{"formula": "HfS₄Ti", "sg": "I-4m2, no. 119", "case": "under biaxial strain of +1.5% in the (100) plane", "xc": "PET-OMat-S (machine-learned potential)", "volume [Å³/atom]": 22.8}